| Formula | Space group | Case | Method | Remark | Result |
|---|---|---|---|---|---|
| a-InGaZnO (In:Ga:Zn = 4:1:1) | - | O atom (bonded to 3 In and 1 Zn; 2.56 Å from the defect) at an O vacancy with one H 4.1 Å away (charge -1; as H on metal; the missing O was bonded to 3 In and 1 Ga; the metals nearest to the vacant site are In at 1.6 Å, In at 1.7 Å, In at 2.5 Å, In at 3.3 Å and In at 3.4 Å) | LAK on r2SCAN geometries | such values missed their lab check; a learned potential made the glass; it may ionize in a larger cell; metals trap two of the electrons, and in HSE06 such forms are almost never as stable as charge +1 | quadrupole coupling C_Q of ¹⁷O -4.04 MHz |
| α-cristobalite SiO2(101) with 4.9 single silanols per nm² | - | loss peak (mostly the O-H stretch of weakly hydrogen-bonded OH bonded to Si; the lower in wavenumber of 2 such) in the infrared difference spectrum (after less before, reacting groups only, field normal to the surface, 20 cm-1 line width) of the step O-HfI3* + H → O-HfI2* + HI (earlier: HfI4 binds at O-H and loses I as HI), 1.6 nm² cell | r2SCAN+rVV10 | such values missed their lab check in r2SCAN+rVV10; the product may have lower forms | harmonic wavenumber 3617 cm-1 |
| a-GaZnO (Ga:Zn = 1:5) | - | Zn atom (bonded to 4 O; 2.77 Å from the defect) at an O vacancy (charge +2; the missing O was bonded to 1 Ga and 2 Zn; nearest metals Ga at 2.4 Å, Zn at 2.7 Å, Zn at 2.7 Å, Zn at 2.7 Å and Zn at 2.8 Å) | LAK on r2SCAN geometries | such values missed their lab check; a learned potential made the glass; the sign means little, as η is near 1 | quadrupole coupling C_Q of ⁶⁷Zn 29.4 MHz |
| Ge(110) covered with hydrogen except at the reacting site | - | band of the Ge-H stretch of GeH bonded to three Ge (2 modes per cell) beside the reacting site before the step BH3(g) → BH2* + H* (at two bonded surface atoms (bare Ge and bare Ge)), 1.4 nm² cell | r2SCAN+rVV10 | - | mean length of the stretching bonds 1.547 Å; Cartesian force constant between the bond's two atoms (along the bond) 14.5 eV/Å² |
| hydroxylated monoclinic HfO2(-111), with 2.3 terminal OH, 2.3 bridging OH and 2.3 H2O per nm² | - | N atom (in C8H25N4Sn; bonded to 2 C and Sn, and to Hf of the surface) of reacted Sn(NMe2)4 (turned into C8H25N4Sn (with H from the slab, on Hf and O)), coverage 0.76 per nm² | HSE06 ΔSCF on r2SCAN+rVV10 geometries | its lab check passed, but had no case like this; other products may be lower | core-level N 1s binding energy (from the vacuum level of the adsorbate-free surface, calibrated to one measured line) 403.04 eV |
| bare (111)-oriented iridium surface | - | ordered monolayer of the carboxylic acid C12H25NO2 (R-COOH → RCOO* + ½ H2, R = 11-aminoundecyl), 5.24 molecules per nm², 1 per cell | r2SCAN+rVV10 on rev-vdW-DF2 geometries | this kind of calculation missed its lab check; such changes were mostly too negative | change in work function on coating -3.22 eV |
| a Si dangling bond (backed by three Si) near the interface of Al2O3 on Si(001) | - | 0.5 Å into the Si from interface 2, the lower (001) face of Si against Al2O3, total charge 0, reaction: Si-H + HF → Si-F + H2 | HSE06 | one path at one site in one model; not checked against measurements | forward barrier 1.38 eV; reverse barrier 1.90 eV; reaction energy (final less initial state) -0.52 eV |
| 4H-SiC | P63mc | C on Si's site next to Sc on Si's site, 4H polytype, charge 0, spin 1/2, on the hexagonal site of Si and the quasi-cubic site of Si, about Cs symmetry, nucleus: C with 3 C at 1.41 to 1.55 Å, part of the defect, 2.74 Å from the atom with the most spin | r2SCAN on HSE06 geometries | - | net spin on the atom (in its Voronoi cell) -0.017 electrons |
| amorphous HfO2 on amorphous SiO2 | - | O atom (bonded to 1 Si at 1.64 Å and 2 Hf at 2.30 to 2.31 Å; 3.3 Å from the defect's centre; 0.9 Å into the amorphous HfO2 from the interface) at interstitial H (charge +1; 0.9 Å into the amorphous SiO2 from the interface) in a stack | r2SCAN ΔSCF on HSE06 geometries | atoms' shifts narrowly missed their lab check; one small model of the interface | core-level O 1s binding-energy shift (relative to the same atom without the defect) 0.24 eV |
| β-N4Si3 | - | substitutional Ir on the Si site, charge -2, spin 1/2, about C1 symmetry, nucleus: Si with 4 N at 1.64 to 1.76 Å, 3.12 Å from the atom with the most spin | HSE06 | the ground state is unsure; the isotropic part lacks core polarization | principal ²⁹Si hyperfine value (smallest in size) 5.43 MHz; principal ²⁹Si hyperfine value (middle in size) 8.44 MHz; principal ²⁹Si hyperfine value (largest in size) 9.38 MHz |
| wurtzite GaN | - | substitutional Sr on the Ga site, charge 0, spin 1/2, about Cs symmetry, nucleus: Ga with 4 N at 1.92 to 1.96 Å, 1.96 Å from the atom with the most spin, mean of 2 alike | PBEsol on HSE06 geometries | the isotropic part lacks core polarization | isotropic ⁶⁹Ga hyperfine coupling a -56.3 MHz; axial ⁶⁹Ga hyperfine coupling b (A∥ = a + 2b) -1.26 MHz |
| H_i near the SiO2/Si-strained Si0.75Ge0.25(110) interface | - | 2.2 Å into the Si0.75Ge0.25 from interface 1, bonded to 2 Si at charge +1, bonded to 1 Si at charge -1 | HSE06 | one site in one model; this method missed its lab check | transition level above valence band of amorphous SiO2 (0/-1) 4.48 eV; transition level below conduction band of amorphous SiO2 (0/-1) 2.99 eV |
| WSi2 (tungsten silicide) | I4/mmm | vacancy-mediated Be diffusion, on Si's site, paired with a vacancy of Si | optB86b-vdW on r2SCAN geometries | not checked against measurements; may not be converged with the cell's size | solute-vacancy binding energy (positive if they attract) -0.36 eV |
| Si(100)-(2×1), with one Cl on each dimer atom | - | etch step (*Si)2SiCl2 + Br(g) → (*Si)SiBrCl2 + *Si• (Br• breaking the Si-Si back bond; once the site has reacted with 1 Cl2), 1.18 nm² cell | transition-state theory on HSE06-D3(BJ)//r2SCAN+rVV10 with a ωB97M-V cluster correction | r2SCAN+rVV10 missed its lab check on barriers; includes the strain of a crowded layer; semilocal DFT tends to lower or remove radicals' barriers; the path was followed in a higher electronic state; without the halogen atom's spin-orbit coupling | log10 of the rate of crossing the barrier in s⁻¹ (from the gas at 1 Torr, per free site, 25 °C) 2.7; log10 of the rate of crossing the barrier in s⁻¹ (from the gas at 1 Torr, per free site, 250 °C) 3.1; log10 of the rate of crossing the barrier in s⁻¹ (from the gas at 1 Torr, per free site, 600 °C) 3.4 |
| bare Ru(0001) | - | band of the O-C stretch of CH3 bonded to O (one mode per cell) at the reacting site before the step OMe* → H2C=O* + H* (earlier: OMe is adsorbed alone), 1.0 nm² cell | rev-vdW-DF2 | such values missed their lab check in r2SCAN+rVV10 | harmonic wavenumber 971 cm-1 |
| B1 MgO | - | interstitial Al atom, charge +1, no free-carrier scattering | HSE06 (partly with r2SCAN force constants) + T-matrix and Boltzmann transport | the same calculation in r2SCAN missed its lab check on dopants that give free carriers; the defect's scattering is probably a little low | lattice thermal conductivity at 300 K (1e17 defects/cm³) 54.8 W/(m K); lattice thermal conductivity at 300 K (1e18 defects/cm³) 54.2 W/(m K); lattice thermal conductivity at 300 K (1e19 defects/cm³) 49.3 W/(m K); lattice thermal conductivity at 300 K (1e20 defects/cm³) 30.4 W/(m K); lattice thermal conductivity at 300 K (1e21 defects/cm³) 11.6 W/(m K) |
| wurtzite AlN | - | substitutional Sb on the N site, charge -1, spin 1/2, about Cs symmetry, nucleus: Al with 3 N at 1.92 to 1.93 Å, 1 Sb at 2.41 Å and 2 Al at 2.61 to 2.63 Å, with the most spin | DD-PBE0 on HSE06 geometries | the isotropic part lacks core polarization | isotropic ²⁷Al hyperfine coupling a 322 MHz; axial ²⁷Al hyperfine coupling b (A∥ = a + 2b) 29.8 MHz |
| Al2O3(0001) (α phase, hydroxylated, terminal OH: 5.1 nm⁻², bridging OH: 5.1 nm⁻²) | - | Cl atom (no bond to the surface; accepting 3 H bonds from O) of reacted HCl (split into Cl (with no bond to the surface) and H (on O)), coverage 0.73 per nm² | HSE06 ΔSCF on r2SCAN+rVV10 geometries | its lab check passed, but had no case like this; other products may be lower | core-level Cl 2p3/2 binding energy (from the vacuum level of the adsorbate-free surface, calibrated to one measured line) 204.34 eV |
| the reaction Al(N(CH3)2)2* + NiCl2* → Al(N(CH3)2)2Cl* + NiCl* on Al-terminated NiAl(100) | - | - | rev-vdW-DF2 | the saddle is only one stage's, and another may be higher; DFT didn't follow the whole path | Ni-Cl distance in the transition state (breaking bond) 2.37 Å; Al-Cl distance in the transition state (forming bond) 3.16 Å; magnitude of the transition state's imaginary frequency (rigid slab) 38 cm-1; net Bader charge on the adsorbate in the transition state -2.95 e; zero-point correction to the forward barrier -0.04 eV |
| (111)-oriented aluminum with 14.5 × 10¹⁴ hydrogen atoms/cm² added to its bare surface | - | recoil ejection of AlH from the surface, kick along the outward normal to the group AlH as a whole, which has 3 Al-H bonds to the surface and whose Al lies 1.58 Å below the highest atom, 0.83 nm² cell at 0 K, one trajectory after a recoil of 4.146 eV, the departing fragment being the kicked atoms with any ligands that hung on them, less any that have broken away | r2SCAN molecular dynamics | - | force pulling the departing fragment back (at 9.99 fs) 2.26 eV/Å; force pulling the departing fragment back (at 22.38 fs) 2.87 eV/Å; force pulling the departing fragment back (at 36.94 fs) -0.57 eV/Å; force pulling the departing fragment back (at 52.04 fs) 0.14 eV/Å; force pulling the departing fragment back (at 69.55 fs) 2.02 eV/Å; force pulling the departing fragment back (at 92.38 fs) -0.06 eV/Å |
| gas-phase conversion of GaH(C2H5)2 to GaH2(C2H5) via protonolysis by H2 with release of C2H6 | - | - | transition-state theory with Eckart tunneling on PW6B95-D3(BJ)//ωB97X-D3(BJ) | the same calculation in ωB97M-V missed its lab check on rates | log10 of the rate constant in cm³ molecule⁻¹ s⁻¹ (100 °C, high-pressure limit) -29.3; log10 of the rate constant in cm³ molecule⁻¹ s⁻¹ (200 °C, high-pressure limit) -25.9; log10 of the rate constant in cm³ molecule⁻¹ s⁻¹ (300 °C, high-pressure limit) -23.6; log10 of the rate constant in cm³ molecule⁻¹ s⁻¹ (400 °C, high-pressure limit) -21.9 |
| dissociation of adsorbed SiH3Cl into adsorbed SiH2Cl and H on the F-covered, Si-terminated TaSi2(10-12) surface (15.7 F nm⁻²) | - | 1.53 nm² cell | r2SCAN+rVV10//rev-vdW-DF2 | the same calculation in rev-vdW-DF2 missed its lab check on clean surfaces' barriers; the layer has a lower arrangement that the search missed; the surface itself rearranges; counts from the reactant's rearranged layer; the top may be too high, as its layer is in a higher form than the reactant's; the search may have missed a lower arrangement of the layer; may include a further rebuilding of the surface; the saddle is mainly another motion than the bond's breaking; it binds differently on the clean surface | energy of the transition state less that on the clean surface, both relative to the gas 1.57 eV |
| monoclinic Ga2O3 | - | substitutional Mg on the Ga site neighboring substitutional Fe on the Ga site, charge 0, spin 2, on the Ga site with 6 O at a mean 2.00 Å and the Ga site with 6 O at a mean 2.00 Å, about C1 symmetry, nucleus: Mg with 6 O at 1.99 to 2.16 Å, part of the defect, 3.05 Å from the atom with the most spin | DD-PBE0 on HSE06 geometries | the isotropic part lacks core polarization | isotropic ²⁵Mg hyperfine coupling a -0.58 MHz; axial ²⁵Mg hyperfine coupling b (A∥ = a + 2b) -0.20 MHz |
| the reaction Al(CH3)2Cl* → Al(CH3)Cl* + CH3* on Al-terminated Al3Ta(110) precovered with 17.9 Ta per nm² | - | 1.4 nm² cell | harmonic transition-state theory on rev-vdW-DF2 | this method missed its lab check on clean surfaces' barriers; no saddle, as the path falls straight to the products; may be too fast, as any rise to the separated fragments isn't counted; further bonds break past the saddle | log10 of the reaction probability per collision from the gas (300 °C) 0.0 |
| clean Si-Co-Si trilayer-terminated CoSi2(111) | - | reacted TiI4 (split into I3Ti (on Co and Si) and I (on Co and Si)), coverage 0.91 per nm² | r2SCAN on r2SCAN+rVV10 geometries | other products may be lower | work function with the adsorbate 4.95 eV |
| a single W adatom on Mo(110) with Ir in a quarter of its top layer | - | - | r2SCAN+rVV10 | the added element's arrangement is assumed | distance to the nearest Ir atom (at its lowest site) 2.41 Å; height above the clean surface's outermost atom (at its lowest site) 1.53 Å; Bader charge (at its lowest site) 0.07 e; magnitude of its Hirshfeld spin moment (at its lowest site) 0.00 μB |
| iodine-doped 2H-MoS2 (P63/mmc) at a doping level of 7.7×10²⁰ atoms/cm³ (2.08% S-site substitution) | - | bulk layered crystal, periodic array of neutral dopants, at the undoped r2SCAN+rVV10 lattice, no spin-orbit coupling | r2SCAN on r2SCAN+rVV10 geometries | not checked against measurements; its carriers are neither clearly free nor bound | shift of the valence band edge on doping (aligned at the host's cores) -0.012 eV; spectral weight kept by the valence band edge 98 %; share of the valence band edge on I 0.2 %; spin splitting of the valence band edge (minority minus majority) 0.017 eV; shift of the conduction band edge on doping (aligned at the host's cores) -0.088 eV; spectral weight kept by the conduction band edge 88 % |
| gaseous Cu(CH3NC(CH3)NCH2) | - | - | ωB97X-D3(BJ) | - | dipole moment 2.70 D |
| a-InGaO (In:Ga = 1:5) | - | O atom (bonded to 1 In and 2 Ga; to 2 In and 2 Ga without the defect; 2.55 Å from the defect) at interstitial H (charge -1; as a hydroxyl; nearest metals In at 2.5 Å, Ga at 2.6 Å, Ga at 2.6 Å, In at 3.0 Å and Ga at 3.2 Å) | r²SCAN | not checked against measurements; a learned potential made the glass; metals trap two of the electrons, and in HSE06 such forms are almost never as stable as charge +1; without the cell's charged background, about 0.2 eV higher per unit of positive charge; with the core hole its sign may differ | initial-state O 1s binding-energy shift (relative to its element's mean in the defect-free film) -0.41 eV; initial-state O 1s binding-energy shift (relative to the same atom without the defect) -0.44 eV |
| a-InGaZnO (In:Ga:Zn = 3:1:1) | - | O atom (bonded to 3 In and 1 Zn; 2.97 Å from the defect) at an O vacancy holding one H (charge +1; as H on metal; the missing O was bonded to 2 In, 1 Ga and 1 Zn; nearest metals Ga at 1.8 Å, Zn at 2.3 Å, In at 2.6 Å, In at 2.9 Å and In at 3.1 Å) | HSE06 on r2SCAN geometries | such values missed their lab check; a learned potential made the glass; the sign means little, as η is near 1 | quadrupole coupling C_Q of ¹⁷O 1.52 MHz |
| a-InGaO (In:Ga = 2:1) | - | O atom (bonded to 4 In; 3.77 Å from the defect) at an O vacancy (charge 0; the missing O was bonded to 3 In and 1 Ga; nearest metals In at 2.0 Å, In at 2.1 Å, In at 2.1 Å, Ga at 2.3 Å and Ga at 4.0 Å) | HSE06 on r2SCAN geometries | such values missed their lab check; a learned potential made the glass; it may ionize in a larger cell | quadrupole coupling C_Q of ¹⁷O -2.10 MHz |
| a-InZnO (In:Zn = 1:3) | - | Zn atom (bonded to 3 O; to 4 O without the defect; 2.25 Å from the defect) at an O vacancy with one H 3.4 Å away (charge -1; as H on metal; the missing O was bonded to 3 In and 1 Zn; the metals nearest to the vacant site are In at 1.7 Å, Zn at 2.0 Å, Zn at 2.2 Å, Zn at 2.7 Å and Zn at 3.0 Å) | r²SCAN | not checked against measurements; a learned potential made the glass; it may ionize in a larger cell; metals trap two of the electrons, and in HSE06 such forms are almost never as stable as charge +1; without the cell's charged background, about 0.2 eV higher per unit of positive charge; with the core hole its sign may differ | initial-state Zn 1s binding-energy shift (relative to its element's mean in the defect-free film) 1.10 eV; initial-state Zn 1s binding-energy shift (relative to the same atom without the defect) 0.64 eV |